DFT results

Calculations on the nearest metal to an H on metal at an O vacancy holding one H (charge +1) in amorphous In-Zn oxide (In:Zn = 1:3) with HSE06 ΔSCF on r2SCAN geometries (remark: not checked against measurements; a learned potential made the glass; without the cell's charged background, about 0.2 eV higher per unit of positive charge; some sites aren't minima in HSE06; some sites include a lasting rearrangement of the glass) yield a core-level Zn 2p binding-energy shift (relative to its element's mean in the defect-free film, mean over 12 sites where that is Zn) of 0.38 eV, a core-level Zn 2p binding-energy shift (relative to its element's mean in the defect-free film, lowest of 12 sites where that is Zn) of 0.08 eV and a core-level Zn 2p binding-energy shift (relative to its element's mean in the defect-free film, highest of 12 sites where that is Zn) of 1.07 eV. With HSE06 ΔSCF on r2SCAN geometries, we obtain for a Zn atom (neighbours O at 1.94, 1.94 and 2.01 Å; H at 1.70 Å; nearest metal In at 2.97 Å; 1.7 Å from the defect) at interstitial H (charge -1; as H on metal; nearest metals Zn at 1.7 Å, Zn at 1.8 Å, In at 2.4 Å, In at 3.2 Å and Ga at 3.2 Å) in a-InGaZnO (In:Ga:Zn = 4:2:3) (remark: not checked against measurements; a learned potential made the glass; usually not the lowest form at this charge; includes a lasting rearrangement of the glass; without the cell's charged background, about 0.2 eV higher per unit of positive charge) a core-level Zn 2p binding-energy shift (relative to its element's mean in the defect-free film) of 0.18 eV. With HSE06 ΔSCF on r2SCAN geometries, we obtain for a Zn atom (neighbours O at 1.91, 1.93 and 2.03 Å; H at 1.60 Å; nearest metal Zn at 2.61 Å; 1.6 Å from the defect) at interstitial H (charge -1; as H on metal; nearest metals Zn at 1.6 Å, Zn at 1.6 Å, Zn at 2.6 Å, Zn at 2.8 Å and Zn at 3.5 Å) in amorphous Ga-Zn oxide (Ga:Zn = 1:2) (remark: not checked against measurements; a learned potential made the glass; usually not the lowest form at this charge; includes a lasting rearrangement of the glass; without the cell's charged background, about 0.2 eV higher per unit of positive charge) a core-level Zn 2p binding-energy shift (relative to its element's mean in the defect-free film) of -0.05 eV. With r2SCAN ΔSCF, we obtain for a Zn atom (with a share of the trapped electrons; neighbours O at 1.94 and 2.04 Å; nearest metal Zn at 2.33 Å; 2.61 Å from the defect) at interstitial H (charge -1; as a hydroxyl; nearest metals Zn at 2.4 Å, Zn at 2.5 Å, Zn at 2.6 Å, Zn at 2.8 Å and Ga at 2.8 Å) in amorphous Ga-Zn oxide (Ga:Zn = 2:1) (remark: not checked against measurements; a learned potential made the glass; metals trap two of the electrons, and in HSE06 such forms are almost never as stable as charge +1; includes a lasting rearrangement of the glass; without the cell's charged background, about 0.2 eV higher per unit of positive charge) a core-level Zn 2p binding-energy shift (relative to its element's mean in the defect-free film) of -0.27 eV. Calculations on a zinc–oxygen divacancy (VZn–VO) in InGaZnO4 (P2/m) (Ga and Zn ordered in rows, charge 0, on the O site with 2 Ga at 1.88 to 2.15 Å and 2 Zn at 1.97 Å, atom: Zn with 4 O at 1.92 to 2.13 Å, 2.2 Å from the defect) with PBEsol ΔSCF on r2SCAN geometries (remark: such values missed their lab check, which had only other elements) yield a core-level Zn 2p binding-energy shift (relative to the perfect crystal) of 0.85 eV. With LAK ΔSCF on r2SCAN geometries, we obtain for a Zn atom (neighbours O at 1.96, 2.03, 2.04 and 2.07 Å; nearest metal Zn at 3.05 Å; 2.4 Å from the defect) at interstitial H (charge +1; as a hydroxyl; nearest metals Zn at 2.4 Å, Zn at 2.4 Å, Zn at 2.6 Å, Zn at 2.8 Å and Zn at 2.8 Å) in non-crystalline Ga-Zn oxide of metal composition Ga:Zn = 1:5 (remark: not checked against measurements; a learned potential made the glass; includes a lasting rearrangement of the glass; without the cell's charged background, about 0.2 eV higher per unit of positive charge) a core-level Zn 2p binding-energy shift (relative to its element's mean in the defect-free film) of 0.69 eV. With LAK ΔSCF on r2SCAN geometries, we obtain for a Zn atom (neighbours O at 1.88, 1.88 and 1.97 Å; nearest metal Zn at 2.84 Å; 2.76 Å from the defect) at an O vacancy (charge +2; the missing O was bonded to 1 In and 3 Zn; nearest metals In at 2.1 Å, Zn at 2.3 Å, Zn at 2.5 Å, Zn at 2.8 Å and Ga at 3.4 Å) in amorphous In-Ga-Zn oxide (In:Ga:Zn = 1:1:2) (remark: not checked against measurements; a learned potential made the glass; without the cell's charged background, about 0.2 eV higher per unit of positive charge) a core-level Zn 2p binding-energy shift (relative to its element's mean in the defect-free film) of 0.66 eV. With r2SCAN ΔSCF, we obtain for a Zn atom (neighbours O at 1.83, 1.90 and 1.92 Å; nearest metal Zn at 2.83 Å; 2.49 Å from the defect) at an O vacancy (charge +2; the missing O was bonded to 2 In and 2 Zn; nearest metals Zn at 1.9 Å, In at 2.2 Å, In at 2.3 Å, Zn at 2.5 Å and In at 3.6 Å) in a-InGaZnO (In:Ga:Zn = 3:1:2) (remark: not checked against measurements; a learned potential made the glass; without the cell's charged background, about 0.2 eV higher per unit of positive charge) a core-level Zn 2p binding-energy shift (relative to its element's mean in the defect-free film) of 0.51 eV. With HSE06 ΔSCF on r2SCAN geometries, we obtain for a Zn atom (neighbours O at 1.88, 1.89 and 1.93 Å; nearest metal Ga at 2.77 Å; 2.05 Å from the defect) at an O vacancy (charge +2; the missing O was bonded to 1 In and 3 Zn; nearest metals Zn at 1.9 Å, Zn at 2.1 Å, In at 2.2 Å, Zn at 2.5 Å and Zn at 3.6 Å) in amorphous In-Ga-Zn oxide (In:Ga:Zn = 1:1:4) (remark: not checked against measurements; a learned potential made the glass; without the cell's charged background, about 0.2 eV higher per unit of positive charge) a core-level Zn 2p binding-energy shift (relative to its element's mean in the defect-free film) of 1.13 eV. Calculations on a Zn atom (neighbours O at 1.97, 2.01 and 2.03 Å; H at 1.61 Å; nearest metal Ga at 3.05 Å; 1.61 Å from the defect) at an O vacancy holding two H (charge +2; as one H on metal and a hydroxyl; the missing O was bonded to 2 In, 1 Ga and 1 Zn; nearest metals Zn at 1.9 Å, In at 2.2 Å, Ga at 2.4 Å, In at 2.6 Å and Zn at 3.2 Å) in a-InGaZnO (In:Ga:Zn = 2:1:2) with HSE06 ΔSCF on r2SCAN geometries (remark: not checked against measurements; a learned potential made the glass; without the cell's charged background, about 0.2 eV higher per unit of positive charge) yield a core-level Zn 2p binding-energy shift (relative to its element's mean in the defect-free film) of 0.47 eV. Calculations on a Zn atom (neighbours O at 1.96, 1.97 and 1.98 Å; H at 1.76 Å; nearest metal Zn at 2.76 Å; 1.76 Å from the defect) at an O vacancy holding one H (charge +1; as H on metal; the missing O was bonded to 1 In and 3 Zn; nearest metals Zn at 1.7 Å, In at 2.2 Å, Zn at 2.4 Å, Zn at 2.5 Å and In at 3.3 Å) in non-crystalline In-Zn oxide of metal composition In:Zn = 1:1 with r2SCAN ΔSCF (remark: not checked against measurements; a learned potential made the glass; without the cell's charged background, about 0.2 eV higher per unit of positive charge) yield a core-level Zn 2p binding-energy shift (relative to its element's mean in the defect-free film) of 0.10 eV. Calculations on a Zn atom (bonded to 3 O at 1.98 to 2.12 Å and 1 C at 2.00 Å; bonded to the added C; 3.6 Å into the amorphous InGaZn4O7 from the interface) at C on O's site with added H (charge -1; 1.6 Å into the amorphous InGaZn4O7 from the interface) in a stack of amorphous InGaZn4O7 capped with amorphous Al2O3 with r2SCAN ΔSCF on HSE06 geometries (remark: atoms' shifts narrowly missed their lab check; one small model of the interface; a lower structure may be missing) yield a core-level Zn 2p binding-energy shift (relative to the mean line inside the amorphous InGaZn4O7 without the defect) of -0.73 eV.